Calculated properties

vdW-DF-cx gives Au8AgSn2 (C2/m) (-1.5% axial strain in the [100] direction) a theoretical band gap of 0.0 eV.
HSE06 predicts that Ti2CrZn (P4/mmm) has a theoretical band gap of 0.0 eV.
M06-SX predicts that Zn6SSe2Te3 (Pmm2) has a theoretical band gap of 1.9 eV.
r2SCAN+D4 gives C4H6O2 (P21/c) (at p = 1.5 GPa) a theoretical band gap of 5.4 eV.
HSE06 predicts that Sr4Si3O10 (I4/mmm) has a theoretical band gap of 5.3 eV.
HSEsol gives Ag4InSnSb2 (P-4m2) a theoretical band gap of 0.0 eV.
GW (G₀W₀@HSE06) predicts that AuAl3In2Se8 (P-4) has a theoretical band gap of 1.7 eV.
r2SCAN gives Fe2Co7Pt3 (Cm) (remark: doubtful: it relaxed to a cell whose proportions differ from the given one's by over 8%) a theoretical band gap of 0.0 eV.
DD-r2SCANH gives MgIn2Se2Te2 (C2) a theoretical band gap of 2.3 eV.
N12-SX gives Tl3AgH4 (Imm2) (with the lattice vectors of Cs3AgH4) a theoretical band gap of 1.5 eV.
HSE06 gives Sn3Ge (I-42d) a theoretical band gap of 0.0 eV.
HSE12s gives Al (R-3m) a theoretical band gap of 0.0 eV. When Al (phase not stated) is measured, the band gap is 0 eV (a metal, no gap).